DFT results

Task: estimate the r2SCAN+rVV10 result for one CO2 molecule in SiO₂ with an amorphous structure (static geometry at the minimum-energy site of one simulation cell, centre 2.8 Å from the closest atom of the guest-free glass, closest contact C···O = 2.84 Å) (remark: a learned potential made the glass).
Answer: 7th highest guest harmonic frequency in the frozen-host approximation 70 cm^-1, 8th highest guest harmonic frequency in the frozen-host approximation 50 cm^-1 and 9th highest guest harmonic frequency in the frozen-host approximation 40 cm^-1

Task: estimate the r2SCAN+rVV10 result for one H2O molecule in organosilicate glass (SiCOH) in porous form (methyl:Si = 2:3, cell formula Si₂₇C₁₈O₄₅H₅₄) (bottleneck of one cell, centre to nearest atom in the undisturbed glass: 2.62 Å, closest contact: H–H 2.50 Å, transition state) (remark: the glass is a bond-switching model; one of the path's saddles is unconfirmed, so the barrier may be too low).
Answer: ω_harm of the guest (highest mode, fixed host) 3880 cm^-1, 2nd highest harmonic vibrational wavenumber of the guest in the rigid glass 3770 cm^-1, 3rd highest harmonic frequency of the guest (host atoms fixed) 1610 cm^-1, 4th highest guest harmonic frequency in the frozen-host approximation 200 cm^-1, 5th highest guest harmonic frequency in the frozen-host approximation 160 cm^-1 and 6th highest guest harmonic frequency in the frozen-host approximation 60 cm^-1

Task: estimate the r2SCAN+rVV10 result for one Cl2 molecule in CH₂-bridged OSG (SiCOH) with CH₂ at 25% of the bridging sites (modeled as Si₃₂C₁₆O₄₈H₃₂) (static geometry at the minimum-energy site of one simulation cell, centre 2.84 Å from the closest atom of the guest-free glass, closest contact Cl···O = 2.66 Å) (remark: the glass is a bond-switching model; for the intact gas, which may also react with the glass).
Answer: ω_harm of the guest (highest mode, fixed host) 520 cm^-1, 2nd highest harmonic vibrational wavenumber of the guest in the rigid glass 110 cm^-1, 3rd highest harmonic frequency of the guest (host atoms fixed) 100 cm^-1, 4th highest guest harmonic frequency in the frozen-host approximation 90 cm^-1, 5th highest guest harmonic frequency in the frozen-host approximation 80 cm^-1 and 6th highest guest harmonic frequency in the frozen-host approximation 60 cm^-1